With r²SCAN-D4//ωB97X-D3(BJ), we obtain for the gas-phase dissociative electron attachment e⁻ + PhNMe2 → C7H8N⁻ (SMILES C[N]c1ccccc1) + CH3 (parent molecule: N,N-dimethylaniline) (remark: not checked against measurements) a thermochemical threshold energy at 0 K of 1.15 eV.